{"compound": "In2GeSiO7", "space_group": "Cm", "system": "+3.6% (001) biaxial strain", "method": "HSE06@PBE", "computed Eg [eV]": 3.9}
{"compound": "ordered Ta0.5Nb0.5C", "space_group": "P-6m2", "method": "MACE-MPA-0 (machine-learned potential)", "volume [Å3/atom]": 13}
{"compound": "GaInPAs", "space_group": "Cm", "method": "DFT-PBE", "remark": "doubtful: it includes the strain energy of another functional's geometry", "heat of formation [eV atom⁻¹]": -0.3}
{"compound": "GaIn3Cu4O8", "space_group": "P2/m", "system": "+2% [100] uniaxial strain", "method": "hybrid DFT (HSE06)", "computed Eg [eV]": 1.7}
{"compound": "NbTiHf2N4", "space_group": "R3m", "method": "DFT (r2SCAN)", "DOS within ~0.2 eV of EF [states/eV per atom]": 0.366}
{"compound": "CuZnAs", "space_group": "F-43m", "method": "SevenNet-l3i5 (machine-learned potential)", "heat of formation [eV atom⁻¹]": 0.0}
{"compound": "NbTaTi2Si8", "space_group": "Pm", "method": "DFT (r2SCAN)", "shortest Si–neighbor distance in the first coordination shell [Å]": 2.392, "maximum first-shell bond length around silicon [Å]": 2.892}
{"compound": "MoNbTa2Se8", "space_group": "P3m1", "method": "DFT (r2SCAN)", "remark": "doubtful: it includes the strain energy of another functional's geometry", "heat of formation [eV atom⁻¹]": -0.9}
{"compound": "Al4GaInN6", "space_group": "Cm", "system": "-2.25% [010] uniaxial strain", "method": "SevenNet-l3i5 (machine-learned potential)", "strain-induced change in total energy [meV atom⁻¹]": 4.889, "σ_uniaxial (tensile > 0) [GPa]": -6.058}
{"compound": "CaSnPbCl6", "space_group": "P312", "method": "DFT-PBEsol", "volume [Å3/atom]": 29}
{"compound": "PbZrSr2O6", "space_group": "P4/mmm", "method": "SevenNet-0 (machine-learned potential)", "remark": "without LO-TO splitting", "maximum zone-center phonon frequency (no LO-TO splitting) [cm^-1]": 725}
{"compound": "TiZr2O6", "space_group": "P-3m1", "method": "DFT-PBE", "electron effective mass [m₀]": 1.85}